Within GGA-PBEsol, Ca2 H6 Os1 (Fm-3m) (biaxial ε∥ = +2%, (110) plane) is found to have a density of 4.887 g/cm³, a mean distance to the nearest neighbour of 1.891 Å, a shortest distance from Ca to its first shell of neighbours of 2.502 Å, a longest distance from Ca to its first shell of neighbours of 2.579 Å and a strain normal to the (110) plane of -1.085 %.

Within GGA-PBE, S3 W1 (P2_1/c) is found to have a density of 4.114 g/cm³, a mean distance to the nearest neighbour of 2.228 Å, a lattice constant a of 7.772 Å, a lattice constant b of 8.227 Å, a lattice constant c of 8.294 Å and a β of the conventional cell of 121.5 °.